Simulation summary

At the HSE06 ΔSCF level, a C atom (bonded to 4 Si at 1.85 to 2.12 Å; 3.0 Å from the defect's centre; 5.2 Å into the 4H-SiC from the interface) at a C vacancy (charge -2; 3.8 Å into the 4H-SiC from the interface) in a stack of SiO2 on 4H-SiC(11-20) (remark: atoms' shifts narrowly missed their lab check; one small model of the interface) shows a C 1s CLS vs. the mean BE inside defect-free 4H-SiC of -1.36 eV.
According to HSE06, the H$_{i}$–Mg$_{Al}$ complex in θ-alumina (C2/m, No. 12) (most stable geometry for each charge state) (remark: not checked against measurements) has a (+1/0) defect level above the top of the valence band of 0.17 eV, a pressure dependence of the (+1/0) level above E$_{V}$, d(E$_{T}$ − E$_{V}$)/dP of -8 meV/GPa and a pressure coefficient of E$_{C}$ − ε(+1/0) of 53 meV/GPa.
According to PBEsol, Cl substituting for Si at the metastable form of the coincidence interface of Si-terminated NiSi2(111) with O-terminated α-quartz SiO2(0001) (one impurity atom per 0.88 nm², near-coincidence match of 7:4 surface cells, in-plane rotation 19.1°, misfit accommodated by straining SiO$_{2}$ 2.4% and 2.4%) (remark: the same calculation in r2SCAN missed its lab check; an idealized interface, with no sites tried inside the SiO2; the partner has distorted; the clean interface may be only metastable; the conductor would break within itself first; the fracture surfaces are metastable; the bare oxygen-rich face may have a lower form) has a Rice-Wang change in work of separation per solute atom, solute on the NiSi$_{2}$ fracture surface (negative if embrittling) of -1.65 eV.
At the LDA level, Lu- and Ta-codoped o-ZrO$_{2}$ (Pca2₁), Lu at 6.25% and Ta at 6.25% of the cation sublattice (σ = 0, Zr$_{28}$Lu$_{2}$Ta$_{2}$O$_{64}$ SQS (one configuration), homogeneous P reversal through P4_2/nmc) (remark: not checked against measurements; probably an upper bound) shows a switching barrier E$_{b}$ of 37.5 meV per formula unit.
At the a collision-limit estimate on ωB97M(2)//PBE0-D3(BJ) level, the gas-phase reaction Ga(SiCl3)Cl2 → GaCl2 + SiCl3 (remark: not checked against measurements) shows a log10 k$_{∞}$ (s⁻¹), upper bound, 200 °C of -12.4, a log10 k$_{∞}$ (s⁻¹), upper bound, 300 °C of -6.9 and a log10 k$_{∞}$ (s⁻¹), upper bound, 400 °C of -3.1.
At the PBE0-D3(BJ)//ωB97X-D3(BJ) level, gaseous Mn(MeCp)(CO)2 (name: dicarbonyl(methylcyclopentadienyl)manganese) (remark: a ground state's spin is unsure) shows a ΔE$_{elec}$(singlet − triplet) of 0.29 eV.
At the HSE06 on r²SCAN geometries level, aluminum-doped 4H-SiC (P6_3mc) containing 3.0×10²¹ cm⁻³ of substitutional Al_C (6.25% of that sublattice) (charge-neutral periodic doping, hexagonal site bonded to 4 silicon atoms, cell fixed to the undoped r2SCAN lattice, dopant site symmetry 3m, no spin-orbit interaction) (remark: not checked against measurements; another form is close in energy, and other methods may prefer it) shows a calculated mean energy of the third-lowest majority-spin impurity band in the gap (above the valence band edge) of 2.14 eV, a calculated bottom of the third-lowest majority-spin impurity band in the gap (above the valence band edge) of 1.18 eV, a calculated top of the third-lowest majority-spin impurity band in the gap (above the valence band edge) of 2.80 eV, a filling of the third-lowest majority-spin impurity band in the gap of 94 %, a share on Al of the third-lowest majority-spin impurity band in the gap of 24 % and a share on Al's neighbors of the third-lowest majority-spin impurity band in the gap of 37 %.
According to transition-state theory on ωB97M-V//r²SCAN+rVV10, the reaction [C6H5S]* + MoO2Cl2 → Cl* + [C6H5S]MoO2Cl at a full inhibitor layer of benzenethiol (bound by PhSH + NH2* → C6H5S* + NH3; 3.4 per nm²), less one molecule per cell, on a-Si$_{3}$N$_{4}$ slab terminated by NH$_{2}$ (4.3 nm⁻²) and NH (4.3 nm⁻²) (cell footprint 1.16 nm², gas pressure set to 10 Pa) (remark: not checked against measurements; its edge-sharing tetrahedra may be unusually reactive; one patch of a glass that a learned potential made; the slab has a lower form; with estimated vibrations) has a log10 of the forward rate constant from the adsorbed state (s⁻¹) at 400 °C of -3.8.